Computed values

Within r²SCAN, GaN (wurtzite), Li content 12.5% and Ta content 12.5% of cation sites (zero pressure, one Ga36Li6Ta6N48 SQS, single-domain state) (remark: the same calculation in r2SCAN+rVV10 missed its lab check) is found to have a 31 component of the piezoelectric strain tensor d of -1.0 pm/V and a 15 component of the piezoelectric strain tensor d of -2.2 pm/V.